First-principles data

Crystal, Case, Theory, Remark, Minimum interatomic distance between Cl of the adsorbed molecule and Cu of the substrate surface [Å], Smallest separation between an Hf atom of the molecule and an S atom of an inhibitor [Å], Height of the precursor Hf atom above the topmost heavy atom of the undisturbed layer [Å], sum of the Bader net atomic charges over the adsorbed molecule [e]
bare (111) face of copper, "HfCl4 adsorbed on a full inhibitor layer of methanethiol (bound by MeSH → CH3S* + ½ H2; 6.1 per nm²), less one molecule per cell,, A = 1.48 nm² per cell", r²SCAN+rVV10, "the inhibitors move aside, over an unknown barrier", 2.44, 2.68, 0.5, -0.15